DFT results

## slab model of the monoclinic HfO2 (001) surface (P21/c, free-standing, 6 cation layers), 2×1 cell, bare, doped with 2 Lu for Hf and 1 O vacancy per 53 Å² cell, dopants in the middle layers
r2SCAN+rVV10 results
remark: not checked against measurements
avg. effective CN of Lu: 6.3
average length of the bonds formed by lutetium: 2.203 angstrom
mean Lu Bader charge: 2.12 e
closest Lu···Lu contact distance: 4.42 angstrom
minimum distance r_min from Lu to the O vacancy site: 2.14 angstrom
average bond vector change in regions remote from the dopants: 0.05 angstrom